Computed values

| Formula | Space group | System | Method | Remark | Calculated bandgap [eV] | measured |
|---|---|---|---|---|---|---|
| VSb3Se8 | No. 166 | 2D form, 1-layer slab | HSE06+D3(BJ) | - | 0.00 | - |
| MgLa2SnO6 | R-3 | (11-20) surface, 11.4 Å film | HSE12 | - | 4.77 | - |
| MnNiSTe | R3m | sheet, 3 layers | DFT-r2SCAN | doubtful | 0.00 | - |
| ordered BaHf0.5Zr0.5S3 | No. 99 | - | DFT (LDA) | - | 0.37 | - |
| Ca2MgAg3 (10-10) surface | No. 164 | 4.3 Å thick | DFT-HSE06 | - | 0.00 | - |
| Sc2FeSiGe | No. 12 | - | DFT-HSE06 | - | 0.00 | - |
| Zr2Ge | No. 189 | - | r²SCAN+rVV10 | - | 0.00 | - |
| Ca4Au2Ge | R-3m | (10-11) surface, 4.3 Å film | DFT-HSE06 | - | 0.00 | - |
| SrCuZn3 (100) surface | No. 63 | 9.0 Å thick | DFT-HSE06 | - | 0.00 | - |
| Cu3O | P-31m | - | HSEsol | - | 0.00 | - |
| CrMoCN | P3m1 | (11-20) surface, 4.2 Å film | DFT-HSE06 | - | 0.00 | - |
| Sc6Rh5Ge | Immm | (001) surface, 20.5 Å film | r²SCAN+rVV10 | - | 0.00 | - |
| ordered TiBr2.5I0.5 | No. 38 | - | HSE06+D3(BJ) | - | 1.50 | - |
| Nb4SbSe8 | F-43m | (001) surface, 5.3 Å film | HISS | - | 0.00 | - |
| CaIrCoSi2 (100) surface | No. 119 | 5.9 Å thick | DFT-HSE06 | - | 0.00 | - |
| MgZr2Sn (100) surface | No. 139 | 4.3 Å thick | DFT-HSE06 | - | 0.00 | - |
| Ru2BiPb3 | No. 12 | - | HISS | - | 0.00 | - |
| FeCoPt4Ni4 (110) surface | No. 99 | 7.5 Å thick | DFT-PBEsol | - | 0.00 | - |
| BaGaGeH | P3m1 | (11-20) surface, 4.3 Å film | HISS+SOC | - | 1.10 | - |
| CaRuO3 (calcium ruthenium trioxide) | No. 167 | (11-20) surface plane, 11.0 Å thick | DFT-PBEsol | - | 0.00 | bulk CaRuO3 (Pnma): band gap 0 eV (a metal, no gap) |
| TaMoO4 | No. 65 | - | DFT-HSE06 | - | 0.00 | - |
| Y5CuGa4 (110) surface | No. 123 | 7.4 Å thick | DFT-HSE06 | - | 0.00 | - |
| BeHg3Te2S2 | No. 35 | - | DFT-HSE06 | - | 0.81 | - |
| Sc4Ir3 | No. 166 | - | HSE12s | - | 0.00 | - |